{"formula": "BaF9Pd3", "sg": "#20", "xc": "DFT (r2SCAN)", "Ba 5p orbital occupancy per atom": 5.9, "occupied Ba 5p band center relative to the valence band maximum [eV]": -10.49, "Pd 4d orbital occupancy per atom": 8.2, "occupied Pd 4d band center relative to the valence band maximum [eV]": -2.49, "F 2p orbital occupancy per atom": 5.6, "occupied F 2p band center relative to the valence band maximum [eV]": -3.96}
{"formula": "AuLa4Ru", "sg": "#15", "xc": "DFT (r2SCAN)", "La 5d orbital occupancy per atom": 2.2, "EF-referenced center of mass of the occupied La 5d partial DOS [eV]": -1.59, "La 4f orbital occupancy per atom": 0.2, "EF-referenced center of mass of the occupied La 4f partial DOS [eV]": -1.55, "Ru 4d orbital occupancy per atom": 7.3, "EF-referenced center of mass of the occupied Ru 4d partial DOS [eV]": -2.24}
{"formula": "Cl8HgTcTl2", "sg": "#2", "xc": "r²SCAN+rVV10", "Tl 6s orbital occupancy per atom": 2.0, "occupied Tl 6s band center relative to the valence band maximum [eV]": -2.93, "Tl 6p orbital occupancy per atom": 0.8, "Hg 5d orbital occupancy per atom": 9.9, "occupied Hg 5d band center relative to the valence band maximum [eV]": -6.14, "Tc 4d orbital occupancy per atom": 5.1}
{"formula": "Al6Am4O12Po", "sg": "#217", "xc": "DFT (r2SCAN)", "Po 6p orbital occupancy per atom": 4.5, "EF-referenced center of mass of the occupied Po 6p partial DOS [eV]": -3.18, "O 2p orbital occupancy per atom": 5.1, "EF-referenced center of mass of the occupied O 2p partial DOS [eV]": -6.35}
{"formula": "MgTiIrCu", "sg": "F-43m", "xc": "DFT (r2SCAN)", "Ti 3d orbital occupancy per atom": 3.0, "EF-referenced center of mass of the occupied Ti 3d partial DOS [eV]": -2.39, "Ir 5d orbital occupancy per atom": 8.3, "EF-referenced center of mass of the occupied Ir 5d partial DOS [eV]": -3.14, "Cu 3d orbital occupancy per atom": 9.7, "EF-referenced center of mass of the occupied Cu 3d partial DOS [eV]": -3.44}
{"formula": "Ag2Sb", "sg": "C2/m", "xc": "DFT (r2SCAN)", "Ag 4d orbital occupancy per atom": 9.9, "EF-referenced center of mass of the occupied Ag 4d partial DOS [eV]": -4.95, "Sb 5s orbital occupancy per atom": 1.8, "EF-referenced center of mass of the occupied Sb 5s partial DOS [eV]": -9.26, "Sb 5p orbital occupancy per atom": 3.6, "EF-referenced center of mass of the occupied Sb 5p partial DOS [eV]": -3.35}
{"formula": "Bi2La2O12Ti3", "sg": "#42", "xc": "DFT (r2SCAN)", "Bi 6p orbital occupancy per atom": 1.3, "occupied Bi 6p band center relative to the valence band maximum [eV]": -3.31, "Ti 3d orbital occupancy per atom": 2.0, "occupied Ti 3d band center relative to the valence band maximum [eV]": -3.09, "O 2p orbital occupancy per atom": 4.9, "occupied O 2p band center relative to the valence band maximum [eV]": -2.17}
{"formula": "CuGa5Ti4", "sg": "#83", "xc": "DFT (r2SCAN)", "Ti 3d orbital occupancy per atom": 3.0, "EF-referenced center of mass of the occupied Ti 3d partial DOS [eV]": -1.53, "Cu 3d orbital occupancy per atom": 9.7, "EF-referenced center of mass of the occupied Cu 3d partial DOS [eV]": -3.22, "Ga 4s orbital occupancy per atom": 1.1, "EF-referenced center of mass of the occupied Ga 4s partial DOS [eV]": -6.88}
{"formula": "Ga2PdPt9", "sg": "#123", "xc": "DFT (r2SCAN)", "Pd 4d orbital occupancy per atom": 9.2, "EF-referenced center of mass of the occupied Pd 4d partial DOS [eV]": -2.81, "Pt 5d orbital occupancy per atom": 8.9, "EF-referenced center of mass of the occupied Pt 5d partial DOS [eV]": -3.46, "Ga 4s orbital occupancy per atom": 1.2, "EF-referenced center of mass of the occupied Ga 4s partial DOS [eV]": -7.46}
{"formula": "Cd2InLi2Pd2Sn", "sg": "#115", "xc": "DFT (r2SCAN)", "Pd 4d orbital occupancy per atom": 9.5, "EF-referenced center of mass of the occupied Pd 4d partial DOS [eV]": -3.27, "Cd 4d orbital occupancy per atom": 10, "EF-referenced center of mass of the occupied Cd 4d partial DOS [eV]": -9.30, "In 5s orbital occupancy per atom": 1.3, "EF-referenced center of mass of the occupied In 5s partial DOS [eV]": -5.95}
{"formula": "Ta3Cr8Si8", "sg": "Pnma", "xc": "DFT (r2SCAN)", "Ta 5d orbital occupancy per atom": 4.3, "EF-referenced center of mass of the occupied Ta 5d partial DOS [eV]": -3.08, "Cr 3d orbital occupancy per atom": 5.2, "EF-referenced center of mass of the occupied Cr 3d partial DOS [eV]": -2.34, "Si 3p orbital occupancy per atom": 2.9, "EF-referenced center of mass of the occupied Si 3p partial DOS [eV]": -4.21}
{"formula": "Al3AuHf3NiRh", "sg": "#174", "xc": "DFT (r2SCAN)", "Hf 5d orbital occupancy per atom": 3.0, "EF-referenced center of mass of the occupied Hf 5d partial DOS [eV]": -2.80, "Ni 3d orbital occupancy per atom": 8.9, "EF-referenced center of mass of the occupied Ni 3d partial DOS [eV]": -2.53, "Rh 4d orbital occupancy per atom": 8.2, "EF-referenced center of mass of the occupied Rh 4d partial DOS [eV]": -3.49}
{"formula": "Bi3Sb", "sg": "#160", "xc": "r²SCAN+rVV10", "Sb 5p orbital occupancy per atom": 3.3, "EF-referenced center of mass of the occupied Sb 5p partial DOS [eV]": -2.78}
{"formula": "Ag2Cl8PbZr", "sg": "#2", "xc": "r²SCAN+rVV10", "Cl 3p orbital occupancy per atom": 5.4, "occupied Cl 3p band center relative to the valence band maximum [eV]": -2.89}
{"formula": "EuGeRu", "sg": "#129", "xc": "DFT (r2SCAN)", "Ge 4s orbital occupancy per atom": 1.3, "EF-referenced center of mass of the occupied Ge 4s partial DOS [eV]": -9.04, "Ge 4p orbital occupancy per atom": 2.7, "EF-referenced center of mass of the occupied Ge 4p partial DOS [eV]": -3.06}
{"formula": "PtGe13Si17P", "sg": "Pm", "xc": "DFT (r2SCAN)", "Pt 5d orbital occupancy per atom": 9.0, "EF-referenced center of mass of the occupied Pt 5d partial DOS [eV]": -4.06, "Ge 4s orbital occupancy per atom": 1.3, "EF-referenced center of mass of the occupied Ge 4s partial DOS [eV]": -9.49, "Ge 4p orbital occupancy per atom": 2.7, "EF-referenced center of mass of the occupied Ge 4p partial DOS [eV]": -3.91}
{"formula": "La3Zn3Ga2", "sg": "Cmcm", "xc": "DFT (r2SCAN)", "Ga 4s orbital occupancy per atom": 1.3, "EF-referenced center of mass of the occupied Ga 4s partial DOS [eV]": -6.17, "Ga 4p orbital occupancy per atom": 2.7, "EF-referenced center of mass of the occupied Ga 4p partial DOS [eV]": -1.84}
{"formula": "HfNiZr", "sg": "#46", "xc": "DFT (r2SCAN)", "Hf 5d orbital occupancy per atom": 3.1, "EF-referenced center of mass of the occupied Hf 5d partial DOS [eV]": -1.68, "Zr 4d orbital occupancy per atom": 3.2, "EF-referenced center of mass of the occupied Zr 4d partial DOS [eV]": -1.64, "Ni 3d orbital occupancy per atom": 8.8, "EF-referenced center of mass of the occupied Ni 3d partial DOS [eV]": -2.40}
{"formula": "BiLa3NSe", "sg": "#11", "xc": "r²SCAN+rVV10", "La 5d orbital occupancy per atom": 1.7, "EF-referenced center of mass of the occupied La 5d partial DOS [eV]": -2.79, "La 4f orbital occupancy per atom": 0.2, "EF-referenced center of mass of the occupied La 4f partial DOS [eV]": -2.31, "Bi 6s orbital occupancy per atom": 1.6, "EF-referenced center of mass of the occupied Bi 6s partial DOS [eV]": -10.68}
{"formula": "As3Sb", "sg": "#25", "xc": "DFT (r2SCAN)", "As 4p orbital occupancy per atom": 3.3, "EF-referenced center of mass of the occupied As 4p partial DOS [eV]": -3.73}
{"formula": "MnTiV4O12", "sg": "C2", "xc": "r²SCAN+U", "Mn 3d orbital occupancy per atom": 5.1, "occupied Mn 3d band center relative to the valence band maximum [eV]": -2.58, "Ti 3d orbital occupancy per atom": 1.8, "occupied Ti 3d band center relative to the valence band maximum [eV]": -4.83, "V 3d orbital occupancy per atom": 2.9, "occupied V 3d band center relative to the valence band maximum [eV]": -4.29}
{"formula": "Ir3La", "sg": "#166", "xc": "DFT (r2SCAN)", "La 5d orbital occupancy per atom": 2.2, "EF-referenced center of mass of the occupied La 5d partial DOS [eV]": -2.95, "La 4f orbital occupancy per atom": 0.2, "EF-referenced center of mass of the occupied La 4f partial DOS [eV]": -1.88, "Ir 5d orbital occupancy per atom": 7.9, "EF-referenced center of mass of the occupied Ir 5d partial DOS [eV]": -2.94}
{"formula": "CdEuPt", "sg": "#62", "xc": "DFT (r2SCAN)", "Eu 5d orbital occupancy per atom": 1.8, "EF-referenced center of mass of the occupied Eu 5d partial DOS [eV]": -2.79, "Eu 4f orbital occupancy per atom": 6.8, "EF-referenced center of mass of the occupied Eu 4f partial DOS [eV]": -0.36, "Pt 5d orbital occupancy per atom": 9.2, "EF-referenced center of mass of the occupied Pt 5d partial DOS [eV]": -2.98}
{"formula": "TaCoGa5", "sg": "P4/mmm", "xc": "DFT (r2SCAN)", "Ga 4p orbital occupancy per atom": 2.1, "EF-referenced center of mass of the occupied Ga 4p partial DOS [eV]": -4.78}